Simulation summary

formula	space group	system	functional	remark	result	experiment
(110) MnBiO<sub>4</sub> surface	I4<sub>1</sub>/amd	film thickness 10.2 Å	HISS	-	net magnetic moment 0.33 μB/atom	-
Ti2Ge	-	(10-10) film, about 12 Å thick, with Ni for the outermost Ti	HSE	doubtful: this k-mesh is coarse for a metal	work function 5.06 eV	-
MgFe6P4	P-6m2	O substituting for P (6-fold site), 1 in 12	TM	doubtful: it includes the strain energy of another functional's geometry	substitution energy 1.40 eV	-
SnGePb5Si	P222	-	r²SCAN	-	formation energy 0.26 eV/atom	-
Pt<sub>6</sub>PdSn	P4/mmm	neutral missing Pt atom (VPt) (next to 4 Pd and 8 Pt), relative to the pure elements, supercell of 32 atoms	GGA-PBEsol	-	formation energy 1.71 eV	-
(11-20) TiNbAlN surface	P-6m2	film thickness 6.0 Å	HSE	-	work function 3.39 eV	-
Ag<sub>6</sub>InSn	P-6m2	neutral Sn interstitial (Sn<sub>i</sub>), 24-atom simulation cell	GGA-PBEsol	doubtful	density of states within about 0.4 eV of the Fermi level 0.267 states/eV per atom	-
(11-20) KPtO<sub>6</sub>I surface	P312	film thickness 7.8 Å	HSE	-	calculated band gap 2.13 eV	-
(010) MgCu<sub>2</sub>SiSe<sub>3</sub>Te surface	Cm	film thickness 8.2 Å	HISS	doubtful: it includes the strain energy of another functional's geometry	surface energy 0.50 J/m2	-
Mg<sub>2</sub>SnZnO<sub>4</sub>	Pm	Ga replacing Sn (GaSn), 1 in every 4 substituted	HSE	-	substitution energy -0.17 eV	-
L12-ordered CrPt<sub>3</sub>	-	Ni replacing Pt (NiPt), 1 in every 24 substituted	GGA-PBEsol	-	density of states within about 0.4 eV of the Fermi level 1.080 states/eV per atom; spin polarisation near the Fermi level 61.47 %; net spin moment of the cell 20.49 μB; largest spin moment on one atom 2.743 μB	-
HP-Bi2O3	P31c	Si substituting for Bi (3-fold site), 1 in 16	r2SCAN+D3(BJ)	doubtful: the moment doesn't fit the electron count, so bands are partly filled on this k-mesh	calculated widest gap near the Fermi level 1.859 eV; calculated gap between filled and empty levels 0.000 eV	undoped Bi2O3 (α): band gap 2.85 eV (indirect)